Ag2GaBS4 (space group I-4, tetragonal) was studied in r²SCAN, where its shear modulus μ equals 22 GPa and its Young's modulus equals 59 GPa.

Zn3Ni2Mn4O12 (space group C2/c) was studied in r2SCAN+U, where its shear modulus μ equals 70 GPa and its Young's modulus equals 187 GPa.

Within r2SCAN+U, SrNi4O8 (space group R-3m) is found to have a shear modulus μ of 52.7 GPa and a Young's modulus of 135 GPa.

NaCl-type lanthanum monoxide was studied in r²SCAN, where its shear modulus μ equals 65.9 GPa and its Young's modulus equals 170 GPa.

Ca2CuGe2 (space group C2/m, monoclinic) was studied in r²SCAN, where its shear modulus μ equals 44 GPa and its Young's modulus equals 107 GPa.

Na2Zn2Si2O7 (space group C2221, orthorhombic) was studied in r²SCAN, where its shear modulus μ equals 41 GPa and its Young's modulus equals 104 GPa.

Ga4GeSb2Se (space group I-4, tetragonal) was studied in r²SCAN, where its shear modulus μ equals 35 GPa and its Young's modulus equals 87 GPa.

Fe7Ni3 (space group C2/m, monoclinic) was studied in r²SCAN, where its shear modulus μ equals 69 GPa and its Young's modulus equals 183 GPa.